{"formula": "orthorhombic ordered AgAl0.5Ga0.5S2", "sg": "P222_1, no. 17", "case": "m/n superlattice, m = 2, n = 2", "xc": "EV93", "hole effective mass (harmonic mean over directions) [mₑ]": 0.914}
{"formula": "monoclinic ordered Hg0.5Cd0.5S", "sg": "Cm, no. 8", "xc": "DFT-r2SCAN", "hole effective mass (harmonic mean over directions) [mₑ]": 0.195}
{"formula": "monoclinic ordered RuPSe0.5S0.5", "sg": "Pc, no. 7", "case": "m/n superlattice, m = 2, n = 2", "xc": "mBJ", "hole effective mass (harmonic mean over directions) [mₑ]": 0.699}
{"formula": "tetragonal Sr2OTe", "sg": "P4/nmm, no. 129", "xc": "DFT-HSE06", "hole effective mass (harmonic mean over directions) [mₑ]": 0.718}
{"formula": "Ba2HFI2", "sg": "P21/m", "case": "2 + 2 superlattice", "xc": "WC", "remark": "doubtful", "hole effective mass (harmonic mean over directions) [mₑ]": 1.377}
{"formula": "monoclinic Al2SeSBr2", "sg": "Pm, no. 6", "xc": "PBEsol+D3", "remark": "doubtful", "hole effective mass (harmonic mean over directions) [mₑ]": 1.009}
{"formula": "tetragonal SrLiCuO2", "sg": "P-4m2, no. 115", "case": "m/n superlattice, m = 2, n = 2", "xc": "vdW-DF2", "hole effective mass (harmonic mean over directions) [mₑ]": 1.367}
{"formula": "rhombohedral MgZrO3", "sg": "R3c, no. 161", "xc": "DFT-HSE06", "remark": "doubtful", "hole effective mass (harmonic mean over directions) [mₑ]": 2.175}
{"formula": "monoclinic BiSbTe2Se2", "sg": "Cm, no. 8", "case": "m/n superlattice, m = 1, n = 1", "xc": "DFT-PBEsol", "remark": "doubtful", "hole effective mass (harmonic mean over directions) [mₑ]": 0.130}
{"formula": "LiNbO3-type LiTaO3", "xc": "DFT-HSE06", "remark": "doubtful", "hole effective mass (harmonic mean over directions) [mₑ]": 1.770}
{"formula": "rhombohedral ZrS2", "sg": "R-3m, no. 166", "xc": "rev-vdW-DF2", "hole effective mass (harmonic mean over directions) [mₑ]": 0.756}
{"formula": "tetragonal CdSiN2", "sg": "I-42d, no. 122", "xc": "DFT-r2SCAN", "hole effective mass (harmonic mean over directions) [mₑ]": 1.032}
{"formula": "monoclinic ordered BaLaCuSe1.5S1.5", "sg": "Pm, no. 6", "case": "m/n superlattice, m = 1, n = 1", "xc": "DFT-PBEsol", "hole effective mass (harmonic mean over directions) [mₑ]": 1.339}
{"formula": "tetragonal MgAl2Se4", "sg": "P-42m, no. 111", "xc": "WC", "remark": "doubtful", "hole effective mass (harmonic mean over directions) [mₑ]": 0.860}
{"formula": "tetragonal ZrSnO4", "sg": "P-42_1m, no. 113", "case": "m/n superlattice, m = 2, n = 2", "xc": "SCAN+rVV10", "hole effective mass (harmonic mean over directions) [mₑ]": 1.742}
{"formula": "trigonal Ba3STe2", "sg": "P-3m1, no. 164", "xc": "DFT-PBEsol", "hole effective mass (harmonic mean over directions) [mₑ]": 0.412}